DFT results

triclinic BiNi$_{4}$As$_{3}$P$_{4}$ (P1); AM05; calculated E$_{gap}$: 0.00 eV
Ta5NbN6 (P-62m), (10-10) surface, 13.5 Å film; GGA-PBE; calculated E$_{gap}$: 0.00 eV
GeSi2N4 (P21/m), (010) surface, 4.4 Å film; HSE06@PBE; calculated E$_{gap}$: 1.84 eV
orthorhombic HfGeO$_{4}$ (Cmmm); WC; calculated E$_{gap}$: 1.40 eV
Hf3SnO8 (I-42m); HSEsol; calculated E$_{gap}$: 5.12 eV
zirconium oxide (ZrO$_{2}$), (001)-cut slab, around 8 angstroms thick, outermost zirconium swapped out for tin; HSE06@PBE; calculated E$_{gap}$: 3.26 eV
cubic In (Im$\bar{3}$m), (111) surface, thickness t = 4.3 Å; r²SCAN; calculated E$_{gap}$: 0.00 eV [measured: bulk In (I4/mmm): band gap = 0 eV (a metal, no gap)]
trigonal indium aluminum nitride (InAlN$_{2}$) (P3m1), (11$\bar{2}$0) surface, thickness t = 8.3 Å; PBE0@PBE; calculated E$_{gap}$: 2.79 eV [measured: Al0.5In0.5N (alloy, wurtzite, P63mc): optical gap = 2.56 eV (film, sputtered on sapphire, degenerate n-type 10^20-10^21 cm-3, Burstein-Moss shifted)]
Hf3Si3N8 (Imm2); HSE06@PBE; calculated E$_{gap}$: 2.59 eV
trigonal PdPtSbSn (P3m1); GGA-PBEsol; calculated E$_{gap}$: 0.00 eV
hexagonal intermetallic WSn$_{2}$ (P6$_{2}$22), (0001) surface, thickness t = 10.0 Å; GGA-PBE; calculated E$_{gap}$: 0.00 eV
γ′-Ni$_{3}$Ti, (111) surface, thickness t = 8.2 Å; DFT-LDA; calculated E$_{gap}$: 0.00 eV